First-principles data

alpha-Al2S3, neutral S vacancy (site 2 of 3), aluminum-rich, 30 atoms/cell | PBE+D3 (remark: doubtful: it includes the strain energy of another functional's geometry) | E_form 1.23 eV
InGaN2 (space group Cm), neutral Ga interstitial, 36-atom cell, from the pure elements | PBEsol (remark: doubtful: it includes the strain energy of another functional's geometry) | E_form 5.33 eV
Mg4ZnO5 (space group R-3m, no. 166), neutral Zn vacancy, 40-site supercell, all Δμ = 0 relative to the elemental phases | PBE | E_form 5.17 eV
RuCuAl4 (space group I422), neutral Al vacancy, 24-atom cell, from the pure elements | PBEsol | E_form 1.75 eV
ZrCl3 (space group P6_3/mcm, no. 193), neutral Zr vacancy, chlorine-rich, 24 atoms/cell | r²SCAN+D3(BJ) | E_form -6.91 eV
SnGeSi2O8 (space group Cmmm, no. 65), neutral Ge-on-Si antisite defect, 24-site supercell, all Δμ = 0 relative to the elemental phases | SCAN (remark: doubtful: it includes the strain energy of another functional's geometry) | E_form 2.58 eV
Zr6P2O (space group C2/m, no. 12), neutral Zr vacancy (15-fold site), 27-site supercell, all Δμ = 0 relative to the elemental phases | PBEsol | E_form 3.15 eV
W2SSe3 (space group P-6m2), neutral F interstitial, 36-atom cell, from the pure elements | LDA (remark: doubtful: it includes the strain energy of another functional's geometry) | E_form 0.07 eV